Calculated properties

Formula	Symmetry	Case	Functional	Remark	Result
L12 Pt3Al	-	-3.6% equibiaxial strain in (001), other strain components zero	r2SCAN meta-GGA	-	lowest ω_opt(Γ) (< 0 if imaginary) 119.3 cm-1
tetragonal MgZr4Cu	P4/mmm	-	DFT (PBEsol)	-	volume per atom 21 Å3/atom
tetragonal TiNb2CN2	I4mm	-	r2SCAN meta-GGA	-	ρλ along the c-axis 32.48 10⁻¹⁶ Ω m²
Ga4PAs2Sb	I-4	-	DFT (PBEsol)	-	calculated smallest direct gap 0.392 eV
Cu3Au-type HfIr3	-	[001]–[110] shear strain: +2.25%	r2SCAN meta-GGA	without LO-TO splitting	highest phonon wavenumber at q = 0 (without LO–TO splitting) 179 cm-1
monoclinic Ca3SnPb2Te6	C2/m	-	r2SCANh+SOC	-	alloy formation enthalpy from the P4/mmm parent compounds CaSnTe2 and CaPbTe2 -0.212 meV per atom
orthorhombic Ba2HfOS3	Immm	-	DFT (PBEsol)	-	transverse acoustic velocity vT in polycrystalline form 2.594 km s⁻¹; elastic Debye temperature θD 301.1 K
paramontroseite vanadium dioxide	-	(001) plane strained biaxially by +2%	DFT (PBEsol)	-	total magnetic moment per atom 0.3 μB/atom